Relaxed structures from a DFT study of a Si vacancy near the interface of SiO2 on Si(111)

They can include metastable forms and reference structures, such as a clean host or a free molecule. Learned potentials proposed many of the starting structures, and made any amorphous part.

A periodic cell (H6O85Si181, charge +2), relaxed in HSE06:
272
Lattice="11.5491 0 0 0 13.3358 0 -0.2515 0.7446 30.4363" pbc="T T T"
Si 0.395 0.581 0.264
Si 9.529 3.619 0.523
Si 9.353 10.527 0.637
Si 7.745 13.229 0.62
Si 2.027 3.512 0.727
Si 3.746 6.848 0.691
Si 11.49 7.014 0.72
Si 1.792 10.251 0.658
Si 5.493 10.287 0.664
Si 3.878 0.448 0.767
Si 5.792 3.478 0.834
Si 7.596 6.849 0.817
O 8.983 12.14 1.004
Si 7.504 9.185 1.318
Si 7.779 2.261 1.405
Si 11.458 2.522 1.393
Si 1.907 12.501 1.362
Si 1.818 5.784 1.495
Si 9.583 5.809 1.471
Si 3.67 9.084 1.488
Si 11.332 9.328 1.466
Si 5.694 12.45 1.504
Si 5.677 5.742 1.557
Si 3.856 2.524 1.784
Si 7.59 9.125 3.719
Si 7.647 2.449 3.777
Si 11.509 2.476 3.788
Si 1.861 5.771 3.848
Si 9.573 5.79 3.82
Si 3.745 9.13 3.83
Si 11.442 9.127 3.807
Si 1.852 12.526 3.757
Si 5.678 5.802 3.887
Si 5.667 12.501 3.85
Si 3.805 2.493 4.063
Si 9.537 12.465 4.266
Si 9.568 1.417 4.631
Si 7.634 4.683 4.585
Si 11.477 4.685 4.629
Si 1.822 8.012 4.598
Si 5.684 8.041 4.611
Si 9.509 8.029 4.584
Si -0.02 11.338 4.6
Si 7.552 11.311 4.61
Si 3.74 11.363 4.6
Si 1.842 1.36 4.661
Si 5.75 1.356 4.685
Si 3.772 4.725 4.73
Si 7.627 4.693 6.946
Si 1.833 1.353 7.018
Si 5.721 1.356 7.023
Si 9.556 1.355 7.02
Si 11.479 4.684 6.981
Si 1.832 8.015 6.952
Si 5.695 8.037 6.969
Si 9.527 8.022 6.955
Si 3.75 11.372 6.968
Si 7.624 11.353 7
Si 11.458 11.373 6.995
Si 3.771 4.71 7.052
Si 11.459 6.916 7.748
Si 1.835 10.231 7.746
Si 3.773 0.249 7.785
Si 7.63 0.234 7.784
Si 11.465 0.242 7.806
Si 1.841 3.582 7.788
Si 5.716 3.59 7.766
Si 9.542 3.599 7.756
Si 3.764 6.939 7.774
Si 7.608 6.914 7.761
Si 9.544 10.235 7.766
Si 5.673 10.253 7.759
Si 1.846 3.583 10.134
Si 5.725 3.587 10.108
Si 9.546 3.588 10.107
Si -0.07 6.918 10.11
Si 3.772 6.924 10.119
Si 7.614 6.918 10.129
Si 1.819 10.235 10.105
Si 5.697 10.261 10.123
Si 9.55 10.251 10.137
Si 7.627 13.567 10.136
Si 3.773 0.253 10.151
Si 11.451 13.571 10.164
Si 3.794 2.502 10.886
Si 7.638 2.456 10.889
Si 11.455 2.475 10.89
Si 1.855 5.806 10.911
Si 5.683 5.797 10.91
Si 9.554 5.817 10.883
Si 3.758 9.146 10.876
Si 7.622 9.148 10.909
Si 11.455 9.122 10.942
Si 1.837 12.446 10.889
Si 5.699 12.471 10.935
Si 9.523 12.462 10.964
Si -0.088 2.475 13.231
Si 3.811 2.53 13.233
Si 7.656 2.45 13.236
Si 9.577 5.818 13.232
Si 3.756 9.147 13.219
Si 1.827 12.43 13.233
Si 1.872 5.806 13.274
Si 5.681 5.784 13.27
Si -0.105 9.117 13.321
Si 7.632 9.154 13.273
Si 5.699 12.474 13.302
Si 9.498 12.472 13.338
Si 1.88 1.359 13.832
Si 7.657 4.684 13.933
Si 5.688 8.031 13.945
Si 5.708 1.391 14.018
Si -0.058 4.691 14.023
Si 3.761 11.347 14.032
Si 9.566 1.374 14.112
Si 1.861 8.025 14.053
Si 9.503 8 14.128
Si 11.426 11.355 14.063
Si 3.762 4.715 14.182
Si 7.582 11.34 14.183
Si 1.922 1.334 16.114
Si 7.691 4.646 16.246
Si 5.684 8.029 16.262
Si 5.705 1.404 16.36
Si -0.018 4.702 16.371
Si 1.874 8.033 16.408
Si 3.729 11.336 16.38
Si 11.367 11.351 16.419
Si 9.598 1.398 16.501
Si 9.468 7.934 16.523
Si 3.767 4.723 16.626
Si 7.538 11.319 16.602
Si 3.788 13.579 17.027
Si 1.815 3.434 17.15
Si 1.756 10.271 17.109
Si 0.061 13.611 17.05
Si 5.796 3.633 17.154
Si 9.617 3.669 17.232
Si 7.44 6.775 17.155
Si -0.046 6.919 17.162
Si 7.599 13.632 17.156
Si 3.843 7.041 17.305
Si 5.548 10.142 17.272
Si 9.482 10.154 17.297
H 3.726 13.632 18.507
O 0.536 13.777 18.626
O 1.544 2.963 18.722
O 6.913 6.448 18.704
O 1.634 10.319 18.738
O 7.412 0.517 18.776
O 6.134 3.866 18.758
O 9.743 3.902 18.866
O 4.127 7.433 18.904
O 5.24 9.833 18.88
O 9.55 9.952 18.941
Si 1.178 1.612 19.543
Si 0.166 6.824 19.493
Si 6.569 5.154 19.65
Si 4.533 8.715 19.85
H 1.21 5.843 19.868
O 10.255 6.271 20.025
O 0.597 8.288 20.095
O 7.953 11.657 20.062
Si 8 13.262 20.142
Si 9.537 4.816 20.201
Si 1.608 9.563 20.159
O 2.486 1.053 20.305
O 9.511 13.766 20.342
Si 8.897 10.382 20.355
O 7.944 4.884 20.451
O 3.139 9.192 20.515
O 0.081 1.909 20.682
O 5.328 5.351 20.684
O 7.99 9.233 21.027
O 5.536 8.466 21.121
O 1.101 10.627 21.257
Si 10.611 0.892 21.416
O 10.037 10.742 21.418
O 7.155 13.774 21.381
O 10.171 4.173 21.522
O 4.712 1.325 21.568
Si 3.12 1.441 21.729
O -0.156 12.917 21.935
Si 6.724 9.13 22.026
Si -0.138 11.306 22.02
O 2.741 2.966 22.128
Si 5.215 5.497 22.291
Si 6 0.839 22.386
O 1.452 6.921 22.535
O 9.983 1.781 22.623
O 6.291 10.577 22.607
O 6.681 6.049 22.674
Si 10.459 3.325 22.849
O 3.982 6.445 22.777
H 0.651 7.311 22.884
O 2.554 13.81 22.917
O 5.129 4.102 23.11
O 0.448 3.322 23.24
O 5.571 12.94 23.302
O 6.579 1.97 23.365
O 7.161 8.371 23.411
Si 2.01 3.402 23.509
Si 2.564 6.386 23.579
O -0.05 10.9 23.572
Si 6.021 11.523 23.875
O 2.387 4.856 24.021
Si 7.08 6.868 23.987
Si 6.032 3.254 24.138
O 9.769 4.02 24.12
Si 2.294 0.777 24.495
O 2.438 2.37 24.683
O 8.456 6.298 24.657
O 7.293 4.008 24.775
O 4.799 11.026 24.805
O 2.259 10.978 24.919
O 7.312 11.703 24.856
O 5.843 6.623 25.028
O 2.354 7.174 24.994
Si 0.689 10.641 24.964
O 0.793 13.745 24.957
Si 8.697 4.729 25.052
O 0.587 9.078 25.306
H 9.895 13.376 25.261
O 5.123 2.859 25.415
O 3.369 13.287 25.378
Si 3.539 11.688 25.565
Si 11.184 13.135 25.902
Si 1.466 7.97 26.074
O -0.006 11.565 26.096
Si 7.497 11.957 26.436
O 9.156 4.561 26.609
Si 5.789 6.325 26.612
O 7.464 13.53 26.812
Si 5.238 3.324 26.946
O 8.904 11.308 26.911
O 5.952 4.776 27.039
O 0.327 7.197 26.964
O 7.036 7.187 27.129
O 4.393 6.8 27.239
O 2.48 8.586 27.182
O 3.727 11.427 27.16
O 6.337 11.244 27.278
O 11.149 13.812 27.397
O 3.785 3.443 27.621
O 6.042 2.215 27.798
O 8.622 2.289 27.842
Si 9.465 3.651 27.901
O 10.618 9.449 27.864
Si 7.359 1.316 27.957
O 1.719 1.881 27.968
O 11.001 3.121 27.962
Si 3.761 8.058 28.002
Si 4.975 10.828 27.992
O 9.461 7.109 28.076
Si 10.896 7.851 28.072
O 4.865 9.224 28.083
Si 9.292 10.34 28.134
Si 0.154 1.697 28.271
Si 7.97 7.688 28.302
O 8.079 9.297 28.393
Si 2.855 2.756 28.708
O 9.185 4.41 29.314
O 7.379 13.975 29.434
O 3.369 7.604 29.498
O -0.016 7.664 29.545
O 9.427 11.25 29.473
O 5.003 11.376 29.51
O 3.656 1.678 29.63
O 2.126 3.927 29.585
H 1.546 10.962 29.605
O 7.275 7.2 29.662
H 5.355 4.241 29.797

A periodic cell (H6O85Si181), relaxed in HSE06:
272
Lattice="11.5491 0 0 0 13.3358 0 -0.2515 0.7446 30.4363" pbc="T T T"
Si 0.012 0.367 0.489
Si 9.563 3.601 0.562
Si 9.304 10.452 0.598
Si 7.686 13.205 0.573
Si 2.003 3.531 0.748
Si 3.768 6.898 0.726
Si 11.511 7.027 0.729
Si 1.794 10.292 0.701
Si 5.499 10.301 0.704
Si 3.822 0.427 0.809
Si 5.794 3.462 0.836
Si 7.61 6.843 0.848
O 8.84 12.033 0.861
Si 7.79 2.238 1.384
Si 11.518 2.512 1.376
Si 7.486 9.154 1.357
Si 1.865 12.548 1.372
Si 1.854 5.805 1.481
Si 9.605 5.806 1.479
Si 3.673 9.117 1.518
Si 11.325 9.341 1.45
Si 5.668 12.48 1.51
Si 5.687 5.732 1.552
Si 3.853 2.534 1.777
Si 7.617 9.173 3.741
Si 7.694 2.445 3.763
Si 11.517 2.515 3.766
Si 1.89 5.804 3.838
Si 9.605 5.816 3.827
Si 11.466 9.179 3.798
Si 1.889 12.522 3.757
Si 5.726 12.503 3.85
Si 5.712 5.818 3.884
Si 3.775 9.158 3.855
Si 9.656 12.538 3.855
Si 3.826 2.507 4.057
Si 7.691 11.399 4.532
Si 1.853 1.377 4.638
Si 9.615 1.398 4.604
Si -0.035 4.708 4.621
Si 7.667 4.686 4.565
Si 1.839 8.043 4.588
Si 5.718 8.061 4.61
Si 9.541 8.059 4.573
Si -0.015 11.394 4.592
Si 3.787 11.394 4.605
Si 5.779 1.372 4.662
Si 3.799 4.744 4.717
Si 7.663 4.706 6.93
Si 1.86 8.044 6.945
Si 9.56 8.05 6.944
Si 7.68 11.383 6.917
Si 1.863 1.371 6.996
Si 5.759 1.369 7.003
Si 9.599 1.382 6.971
Si -0.039 4.711 6.972
Si 3.802 4.731 7.04
Si 5.728 8.058 6.965
Si -0.039 11.392 6.958
Si 3.793 11.389 6.967
Si 7.679 0.251 7.749
Si 5.748 3.604 7.747
Si 9.578 3.609 7.742
Si -0.059 6.94 7.74
Si 7.643 6.929 7.745
Si 1.868 10.259 7.741
Si 5.737 10.287 7.728
Si 9.584 10.272 7.738
Si -0.056 0.258 7.783
Si 3.806 0.272 7.768
Si 1.872 3.599 7.773
Si 3.792 6.961 7.761
Si 7.66 0.246 10.103
Si -0.069 0.251 10.139
Si 3.801 0.269 10.135
Si 1.874 3.6 10.119
Si 5.754 3.601 10.091
Si 9.575 3.609 10.091
Si -0.043 6.938 10.101
Si 3.8 6.943 10.108
Si 7.645 6.933 10.114
Si 1.856 10.249 10.095
Si 5.734 10.279 10.095
Si 9.581 10.272 10.109
Si -0.066 2.49 10.876
Si 3.822 2.518 10.874
Si 7.669 2.469 10.871
Si 1.882 5.823 10.9
Si 5.711 5.812 10.895
Si 9.584 5.833 10.877
Si -0.066 9.144 10.929
Si 3.795 9.166 10.865
Si 7.656 9.165 10.891
Si 1.864 12.463 10.878
Si 5.731 12.488 10.915
Si 9.552 12.479 10.947
Si -0.063 2.488 13.217
Si 3.834 2.542 13.221
Si 7.68 2.462 13.219
Si 9.602 5.832 13.226
Si 3.784 9.16 13.207
Si 1.85 12.443 13.223
Si 1.895 5.819 13.263
Si 5.704 5.796 13.256
Si -0.082 9.132 13.307
Si 7.658 9.164 13.256
Si 5.723 12.487 13.283
Si 9.523 12.484 13.321
Si 1.903 1.371 13.83
Si 7.68 4.695 13.922
Si 5.713 8.044 13.935
Si 5.732 1.403 14.007
Si -0.034 4.701 14.02
Si 1.885 8.039 14.042
Si 3.785 11.361 14.025
Si 9.589 1.386 14.099
Si 9.527 8.014 14.122
Si -0.103 11.368 14.06
Si 3.784 4.727 14.171
Si 7.605 11.35 14.165
Si 1.94 1.341 16.113
Si 7.705 4.656 16.236
Si 5.701 8.037 16.253
Si 5.726 1.412 16.351
Si 0.001 4.705 16.371
Si 1.891 8.042 16.398
Si 3.746 11.346 16.375
Si 11.378 11.356 16.419
Si 9.617 1.405 16.489
Si 9.486 7.943 16.52
Si 3.782 4.728 16.618
Si 7.552 11.322 16.582
Si 0.078 13.616 17.049
Si 3.808 13.589 17.028
Si 5.813 3.642 17.148
Si 7.455 6.785 17.148
Si 1.77 10.278 17.104
Si 7.62 13.632 17.14
Si 1.832 3.435 17.159
Si 9.628 3.676 17.223
Si -0.027 6.924 17.16
Si 3.859 7.048 17.296
Si 5.562 10.148 17.268
Si 9.487 10.16 17.306
H 3.745 13.649 18.508
O 0.549 13.776 18.63
O 1.571 2.955 18.735
O 6.919 6.462 18.698
O 1.647 10.322 18.736
O 7.433 0.498 18.762
O 6.146 3.877 18.755
O 9.743 3.909 18.86
O 4.138 7.439 18.899
O 5.259 9.836 18.88
O 9.52 9.959 18.955
Si 0.183 6.827 19.491
Si 1.186 1.608 19.554
Si 6.575 5.17 19.644
Si 4.547 8.719 19.846
H 1.228 5.85 19.872
O 10.274 6.27 20.028
O 0.612 8.291 20.097
O 7.939 11.659 20.113
Si 7.989 13.266 20.148
Si 9.541 4.821 20.196
Si 1.621 9.568 20.156
O 2.472 1.038 20.348
O 7.949 4.907 20.447
Si 8.888 10.381 20.381
O 9.499 13.765 20.365
O 3.153 9.199 20.512
O 0.073 1.91 20.679
O 5.337 5.366 20.681
O 5.543 8.463 21.121
O 7.994 9.235 21.077
O 1.113 10.632 21.253
O 7.107 13.815 21.343
Si 10.614 0.891 21.424
O 10.052 10.737 21.421
O 10.156 4.157 21.513
O 4.669 1.348 21.635
Si 3.075 1.434 21.786
O -0.15 12.915 21.932
Si -0.126 11.303 22.027
Si 6.71 9.123 22.057
O 2.673 2.957 22.168
Si 5.213 5.494 22.29
Si 5.99 0.862 22.399
O 9.997 1.774 22.636
O 1.439 6.91 22.57
O 6.26 10.571 22.62
O 6.668 6.049 22.7
O 3.974 6.438 22.768
Si 10.416 3.334 22.862
H 0.67 7.342 22.941
O 2.496 13.81 22.972
O 5.127 4.091 23.087
O 0.395 3.41 23.285
O 5.581 12.95 23.302
O 6.607 1.991 23.358
O 7.115 8.361 23.45
Si 1.96 3.413 23.552
Si 2.572 6.382 23.6
O -0.032 10.893 23.573
Si 6.008 11.53 23.887
O 2.405 4.853 24.048
Si 7.038 6.855 24.034
Si 5.999 3.244 24.148
O 9.65 3.998 24.095
Si 2.234 0.775 24.559
O 2.343 2.372 24.724
O 8.417 6.284 24.691
O 4.781 11.054 24.815
O 7.308 11.699 24.845
O 7.216 4.012 24.861
O 2.253 10.996 24.946
O 2.389 7.176 25.009
Si 0.69 10.628 24.978
Si 8.646 4.711 25.1
O 5.799 6.6 25.067
O 0.757 13.721 25.057
O 5.01 2.785 25.334
O 0.613 9.055 25.279
H 9.877 13.333 25.282
O 3.351 13.307 25.41
Si 3.53 11.708 25.601
Si 11.133 13.09 25.988
Si 1.485 7.966 26.088
O -0.032 11.515 26.112
Si 7.506 11.979 26.426
O 9.187 4.541 26.621
Si 5.709 6.212 26.642
O 7.493 13.556 26.765
Si 5.018 3.186 26.896
O 8.905 11.302 26.871
O 5.702 4.647 27.017
O 0.353 7.173 26.96
O 7.05 6.878 27.195
O 2.486 8.606 27.186
O 3.731 11.443 27.186
O 4.363 6.796 27.275
O 6.335 11.306 27.282
O 3.544 3.237 27.525
O 11.023 13.69 27.494
O 5.828 2.058 27.707
O 8.37 2.416 27.844
O 10.594 9.392 27.79
Si 7.229 1.312 27.926
Si 9.393 3.637 27.955
Si 3.773 8.088 28.015
O 4.905 9.23 28.001
Si 9.245 10.254 28.045
Si 4.993 10.838 28.003
O 10.853 2.952 28.063
O 9.485 7.043 28.078
Si 10.903 7.814 28.07
O 8.025 9.191 28.121
O 1.534 1.715 28.202
Si 7.975 7.586 28.269
Si -0.041 1.524 28.508
Si 2.711 2.656 28.767
O 9.166 4.445 29.344
O 9.331 11.075 29.429
O 7.262 13.964 29.385
O -0.01 7.679 29.541
O 3.4 7.697 29.523
O 5.021 11.33 29.529
O 2.094 3.916 29.599
H 1.58 10.976 29.647
O 3.63 1.665 29.668
O 7.308 7.252 29.679
H 5.356 4.24 29.796

A periodic cell (H6O85Si181, charge -3, net moment 1 μB), relaxed in HSE06:
272
Lattice="11.5491 0 0 0 13.3358 0 -0.2515 0.7446 30.4363" pbc="T T T"
Si 9.534 3.552 0.604
Si 7.793 13.123 0.595
Si 11.32 13.256 0.62
Si 9.62 11.318 0.738
Si 3.793 0.39 0.809
Si 1.857 3.387 0.795
Si 3.734 6.828 0.751
Si 11.47 7.077 0.806
Si 1.858 10.226 0.782
Si 5.578 10.272 0.753
Si 5.768 3.477 0.872
Si 7.611 6.99 0.911
Si 7.735 2.203 1.401
Si 11.382 2.26 1.423
Si 7.702 9.374 1.362
Si 1.874 12.483 1.445
Si 1.784 5.726 1.486
Si 9.567 5.8 1.488
Si 3.737 9.054 1.534
Si 11.315 9.43 1.487
Si 5.688 12.477 1.51
Si 5.705 5.757 1.571
Si 3.812 2.509 1.763
Si 9.54 12.364 3.523
Si 7.58 9.161 3.737
Si 7.675 2.381 3.784
Si 11.422 2.405 3.802
Si 1.84 5.743 3.848
Si 9.562 5.784 3.839
Si 11.449 9.16 3.822
Si 1.825 12.441 3.817
Si 5.676 5.775 3.905
Si 3.76 9.096 3.875
Si 5.701 12.443 3.864
Si 3.778 2.445 4.052
Si 9.546 1.189 4.562
Si 1.803 1.314 4.647
Si 7.634 4.631 4.576
Si 11.457 4.631 4.616
Si 1.806 7.992 4.594
Si 5.709 8.018 4.629
Si 9.506 8.037 4.572
Si 3.753 11.341 4.626
Si 7.672 11.357 4.586
Si 11.402 11.377 4.6
Si 5.738 1.318 4.663
Si 3.757 4.684 4.714
Si 9.54 1.303 6.932
Si 7.627 4.662 6.94
Si 9.524 8.014 6.945
Si 7.618 11.334 6.946
Si 1.813 1.32 7.005
Si 5.715 1.323 7.008
Si 3.76 4.683 7.042
Si 11.462 4.657 6.971
Si 1.827 7.995 6.951
Si 5.694 8.013 6.982
Si 3.755 11.333 6.986
Si 11.454 11.347 6.953
Si 9.535 3.533 7.727
Si 11.449 6.893 7.739
Si 1.813 10.217 7.741
Si 3.762 0.224 7.775
Si 7.63 0.202 7.772
Si 11.437 0.208 7.791
Si 1.828 3.551 7.777
Si 5.708 3.559 7.752
Si 3.758 6.913 7.769
Si 7.612 6.887 7.755
Si 5.695 10.237 7.763
Si 9.537 10.233 7.758
Si 1.838 3.561 10.125
Si 5.721 3.565 10.096
Si 9.541 3.564 10.083
Si -0.079 6.901 10.102
Si 3.765 6.901 10.115
Si 7.614 6.899 10.123
Si 1.816 10.208 10.096
Si 5.694 10.239 10.121
Si 9.544 10.235 10.123
Si 7.62 13.548 10.12
Si 11.439 13.55 10.145
Si 3.764 13.568 10.142
Si 7.637 2.435 10.879
Si 3.792 2.482 10.877
Si 11.448 2.45 10.881
Si 1.847 5.784 10.898
Si 5.683 5.776 10.897
Si 9.551 5.791 10.874
Si 3.756 9.125 10.869
Si 7.624 9.13 10.906
Si 11.447 9.105 10.935
Si 1.827 12.424 10.876
Si 5.695 12.454 10.924
Si 9.516 12.443 10.956
Si 7.656 2.435 13.227
Si -0.089 2.46 13.222
Si 3.812 2.517 13.223
Si 9.569 5.805 13.224
Si 3.751 9.125 13.206
Si 1.817 12.412 13.22
Si 1.863 5.789 13.258
Si 5.681 5.769 13.256
Si 7.631 9.141 13.268
Si 11.435 9.102 13.313
Si 5.69 12.465 13.288
Si 9.492 12.458 13.328
Si 1.884 1.34 13.813
Si 7.655 4.666 13.927
Si 5.689 8.015 13.923
Si 5.714 1.38 14.01
Si -0.064 4.674 14.004
Si 1.858 8.005 14.03
Si 3.759 11.325 14.004
Si 9.57 1.358 14.101
Si 9.502 7.985 14.124
Si 11.422 11.341 14.053
Si 3.763 4.704 14.154
Si 7.577 11.329 14.162
Si 1.934 1.329 16.094
Si 7.689 4.641 16.244
Si 5.688 8.021 16.238
Si 3.732 11.318 16.348
Si 5.717 1.401 16.356
Si -0.028 4.689 16.35
Si 1.876 8.016 16.383
Si 11.371 11.349 16.41
Si 9.607 1.388 16.492
Si 9.466 7.937 16.526
Si 3.769 4.723 16.59
Si 7.53 11.319 16.576
Si 0.078 13.611 17.041
Si 3.801 13.561 17.002
Si 1.82 3.438 17.111
Si 5.788 3.634 17.147
Si 7.439 6.775 17.146
Si 1.761 10.251 17.072
Si 9.613 3.656 17.225
Si -0.045 6.904 17.15
Si 7.61 13.626 17.16
Si 3.85 7.034 17.281
Si 5.552 10.131 17.251
Si 9.475 10.172 17.285
H 3.746 13.584 18.482
O 0.562 13.787 18.628
O 1.547 2.993 18.701
O 6.896 6.467 18.706
O 1.664 10.271 18.712
O 7.434 0.505 18.794
O 6.084 3.889 18.769
O 9.724 3.882 18.874
O 4.141 7.418 18.894
O 5.258 9.821 18.875
O 9.511 10.033 18.947
Si 1.222 1.633 19.512
Si 0.168 6.792 19.476
Si 6.536 5.178 19.645
Si 4.555 8.697 19.834
H 1.205 5.814 19.876
O 10.261 6.242 20.041
O 0.614 8.251 20.096
Si 1.631 9.524 20.128
O 2.569 1.111 20.243
Si 9.507 4.802 20.196
O 7.959 11.725 20.218
Si 8.037 13.332 20.18
O 9.562 13.814 20.331
O 7.914 4.9 20.441
Si 8.894 10.419 20.381
O 3.158 9.16 20.512
O 0.163 1.912 20.698
O 5.312 5.393 20.705
O 7.99 9.254 21.03
O 5.551 8.461 21.122
O 1.131 10.608 21.209
O 7.249 0.625 21.414
Si 10.68 0.895 21.408
O 10.07 10.709 21.43
O 4.789 1.422 21.536
O 10.083 4.138 21.536
Si 3.192 1.491 21.672
O -0.112 12.889 21.879
Si 6.733 9.125 22.038
Si -0.093 11.28 21.993
O 2.732 2.984 22.109
Si 5.205 5.52 22.316
Si 6.037 0.902 22.405
O 10.071 1.757 22.644
O 1.443 6.891 22.604
O 6.295 10.558 22.638
O 6.668 6.062 22.706
O 3.978 6.465 22.839
O 2.685 13.798 22.821
Si 10.437 3.331 22.871
H 0.67 7.327 22.964
O 5.123 4.105 23.091
O 0.436 3.468 23.202
O 5.613 12.926 23.204
O 7.196 8.364 23.411
O 6.505 1.971 23.503
Si 1.996 3.411 23.494
O 0.034 10.861 23.531
Si 2.562 6.375 23.657
Si 6.047 11.546 23.885
Si 7.094 6.872 24.02
O 2.441 4.827 24.058
Si 5.963 3.301 24.212
O 9.709 3.954 24.156
Si 2.29 0.722 24.378
O 2.352 2.313 24.62
O 8.483 6.288 24.64
O 0.774 13.596 24.604
O 7.242 4.051 24.812
O 4.81 11.078 24.801
H 9.87 13.161 24.848
O 7.328 11.742 24.864
Si 0.721 10.63 24.961
O 2.3 10.925 24.964
Si 8.671 4.724 25.1
O 5.883 6.656 25.082
O 2.3 7.139 25.07
O 0.583 9.072 25.297
O 3.328 13.28 25.334
O 4.989 3.017 25.457
Si 3.553 11.697 25.603
Si 11.126 13.12 25.594
O -0.008 11.602 26.018
Si 1.429 7.99 26.146
Si 7.506 12.024 26.463
O 9.099 4.615 26.649
Si 5.79 6.399 26.687
O 7.428 13.611 26.754
O 11.033 0.737 26.867
Si 5.141 3.402 27.026
O 0.262 7.294 27.036
O 8.912 11.411 26.962
O 5.899 4.841 27.106
O 4.361 6.867 27.228
O 7.008 7.301 27.202
O 2.46 8.627 27.21
O 3.754 11.492 27.19
O 6.324 11.303 27.26
O 5.982 2.249 27.749
O 3.704 3.465 27.727
O 1.644 1.877 27.838
O 8.55 2.35 27.847
O 10.965 3.175 27.855
Si 9.438 3.684 27.948
Si 7.302 1.356 27.96
Si 0.055 1.693 28.03
Si 3.749 8.109 28.047
O 4.859 9.268 28.035
O 10.608 9.589 27.979
Si 5 10.873 28.046
O 9.412 7.257 28.11
Si 10.854 7.981 28.171
Si 9.302 10.532 28.285
Si 7.936 7.856 28.384
O 8.077 9.464 28.464
Si 2.716 2.687 28.741
O 11.253 1.014 29.429
O 9.204 4.418 29.365
O 7.247 13.971 29.383
O 3.387 7.646 29.529
O 9.457 11.52 29.533
O 3.5 1.586 29.635
O 1.945 3.809 29.627
O -0.044 7.724 29.608
O 5.056 11.346 29.564
O 7.239 7.366 29.729
H 1.629 10.932 29.723
H 5.335 4.261 29.83
